Simulation summary

## monolayer MoS2 with F substituting for S at 1.4 per nm², recoil ejection of Mo from the surface, kick along the outward normal to Mo, 5 Mo-S and 1 Mo-F bonds to the surface, 1.58 Å below the highest atom, 1.40 nm² cell at 0 K, one trajectory at 17.59 eV recoil
r2SCAN molecular dynamics results
kinetic energy of the Mo along the normal (at 95.71 fs): 3.46 eV
kinetic energy of the Mo along the normal (at 115.32 fs): 2.15 eV
kinetic energy of the Mo along the normal (at 144.74 fs): 1.27 eV
kinetic energy of the Mo along the normal (at 180.7 fs): 0.68 eV
kinetic energy of the Mo along the normal (at 226.47 fs): 0.46 eV